Q: What does OFR2 give for a neutral native Cu interstitial in AuCu₆Sn₅ (space group P6̄m2) (36-atom cell, from the pure elements) (remark: doubtful: it includes the strain energy of another functional's geometry)?
A: The formation energy is -0.78 eV.

Q: What does BEEF-vdW give for Sc₅TiAs₆ (space group C2/m)?
A: The density of states within about 0.4 eV of the Fermi level is 0.330 states/eV per atom.

Task: estimate the r²SCAN result for a (010)-oriented surface of La₂PdGe₂ (space group C2/m) (4.4 Å film).
Answer: work function 2.50 eV

Q: What does GGA-PBEsol give for a (010)-oriented surface of Sc₅ZrN₆ (space group C2/m) (9.5 Å film)?
A: The surface energy is 2.85 J/m².

Task: estimate the r²SCAN result for a (101̄0)-oriented surface of SrAgCu₂Sb₂ (space group P3̄m1) (11.4 Å film).
Answer: work function 4.50 eV

Task: estimate the MACE-MPA-0 (machine-learned potential) result for neutral H at an interstitial site in InGa₂AlSb₄ (space group I4̄2m) (32-atom cell, from the pure elements).
Answer: formation energy 0.90 eV

Task: estimate the r²SCAN+SOC result for Pd12CuIn3 (space group P4/mmm).
Answer: density of states within about 0.4 eV of the Fermi level 0.746 states/eV per atom

Q: What does HSE give for a neutral native Pb interstitial in PbSnSSe (space group P2₁/m) (32-atom cell)?
A: The theoretical widest gap near the Fermi level is 0.351 eV and the theoretical gap between filled and empty levels is 0.351 eV.

Task: estimate the r²SCAN result for a (101̄0)-oriented surface of V₂WB₆ (space group P6/mmm) (18.1 Å film).
Answer: density of states within about 0.2 eV of the Fermi level 0.439 states/eV per atom

Q: What does r²SCAN give for a (100)-oriented surface of ordered CdSe₀.₂Te₀.₈ (space group I4̄m2) (6.8 Å film)?
A: The ionization potential is 5.51 eV.

Task: estimate the r²SCAN result for a neutral N monovacancy in Zr₂TiMo₃N₆ (space group P312) (36-atom cell) (remark: doubtful: the cells may differ in a second way, such as a distortion that only some of them made, so their differences needn't come from the stated change).
Answer: density of states within about 0.4 eV of the Fermi level 0.332 states/eV per atom

Task: estimate the EAM (force field) result for CoCu (space group R-3m).
Answer: bulk modulus 141 GPa

Task: estimate the r²SCAN result for Au₃Zn₇Cu (space group Cm).
Answer: mean distance from Cu to its 12 nearest neighbours 2.710 Å and mean distance from Zn to its 12 nearest neighbours 2.747 Å

Q: What does r²SCAN give for a (101̄0)-oriented surface of MgYSc₂Zn₄ (space group R3̄m) (6.8 Å film)?
A: The work function is 3.47 eV.

Task: estimate the r²SCAN result for MnCoPtAl (space group F-43m).
Answer: volume 13.2 Å³ per atom

Q: What does HSE give for a vanadium-on-P substitution (site 1 of 5) in BeP₂ (beryllium diphosphide) (space group C2/c) (1 in 16)?
A: The theoretical widest gap near the Fermi level is 1.335 eV, the theoretical gap between filled and empty levels is 1.335 eV, the net spin moment of the cell is 4 μB and the largest spin moment on one atom is 2.727 μB.

Q: What does r²SCAN give for a (010)-oriented surface of ordered PbS₀.₂₅Se₀.₇₅ (space group C2/m) (4.3 Å film)?
A: The theoretical band gap is 1.88 eV.

Q: What does HSE give for a neutral Y vacancy in YSc4AlN6 (space group Pmm2) (48-atom cell, from the pure elements) (remark: doubtful: it includes the strain energy of another functional's geometry)?
A: The formation energy is 9.94 eV.

Task: estimate the r²SCAN result for neutral H at an interstitial site in TiAl₂ (space group Pmmn) (24-atom cell).
Answer: density of states within about 0.4 eV of the Fermi level 0.617 states/eV per atom

Q: What does HSE06+D3(BJ) give for RhSb₃Se₃S₅ (space group Cm) (remark: doubtful: it includes the strain energy of another functional's geometry)?
A: The formation energy is -0.32 eV per atom.

Task: estimate the r²SCAN result for an As-on-Ge substitution (next to 3 Ge and 1 Si) in ordered Si₀.₅Ge₀.₅ (space group Cmc2₁) (1 in 18).
Answer: lattice constant a 3.944 Å, lattice constant b 10.91 Å, lattice constant c 12.83 Å, mean distance from the doped site to its 4 nearest neighbours 2.484 Å and change in volume per atom 0.155 %

Task: estimate the HSE result for a (112̄0)-oriented surface of Li₃CuCl₄ (space group R3m) (9.5 Å film).
Answer: surface energy 0.19 J/m²

Task: estimate the HSE result for a neutral As monovacancy (next to 6 Hf) in HfZrSbAs (space group P3̄m1) (32-atom cell).
Answer: density of states within about 0.4 eV of the Fermi level 0.391 states/eV per atom

Q: What does r²SCAN give for a (110)-oriented surface of D03 Fe₃Ge (8.0 Å film)?
A: The work function is 4.64 eV.